{"compound": "strontium lead titanium oxide SrPbTi2O6", "space_group": "No. 44", "method": "PBE", "remark": "doubtful", "harmonic average of the effective mass of holes over crystal directions [m_e]": 1.484}
{"compound": "RhCoAl2 intermetallic", "space_group": "No. 123", "method": "PBE", "net spin moment [μ_B/atom]": 0.06}
{"compound": "BaLiTeF", "space_group": "No. 129", "method": "SevenNet-l3i5 (machine-learned potential)", "remark": "without LO-TO splitting", "highest Γ-point phonon frequency [1/cm]": 319}
{"compound": "In2PAs", "space_group": "No. 156", "method": "PBE", "formation energy [eV/atom]": -0.22}